We ran PBEsol on HSE06 geometries on the phosphorus-phosphorus pair (P_N–P_N) in wurtzite GaN (charge +1, spin 1/2, about Cs symmetry, nucleus: Ga with 4 N at 1.94 to 1.96 Å, 3.3 Å from the atom with the most spin, mean of 2 alike) (remark: this charge is never the stable one; the isotropic part lacks core polarization) and found that its ⁶⁹Ga isotropic hyperfine coupling is -6.97 MHz and its dipolar hyperfine coupling T(⁶⁹Ga) (A∥ = A_iso + 2T) is 1.15 MHz.